Simulation summary

- hydroxylated monoclinic HfO2(001), with 7.6 bridging OH per nm², after replacing 1.9 OH per nm² by Br, 1.05 nm² cell: r2SCAN+rVV10 initial mean Bader charge of surface Hf later bonded to 1 added Br 2.69 e, q_Hf from Bader analysis, averaged over surface Hf with 1 bonded added Br, after modification 2.64 e, starting mean length of the surviving Hf–O back bonds at surface Hf to which 1 added Br will be bonded 2.086 Å, mean bond distance from surface Hf carrying 1 added Br to its back-bonded O neighbors, intact bonds, after modification 2.102 Å
- AlN(10-10), with one OH on each top Al and one H on each top N, after adsorbing 4.3 HF per nm², 0.93 nm² cell: r2SCAN+rVV10 (remark: a rebuilt layer, which a real surface needn't reach; the starting surface has a lower form) mean Bader charge on the unmodified surface, lifted N bonded to 1 added H -2.09 e, Bader charge after modification (mean), lifted surface N bonded to 1 added H -1.29 e, average length on the unmodified surface of the back bonds to Al that stay intact, for surface N later lifted and bonded to 1 added H 1.897 Å, mean bond length after surface treatment for the retained back bonds to aluminum of a lifted surface nitrogen atom binding 1 added H 1.909 Å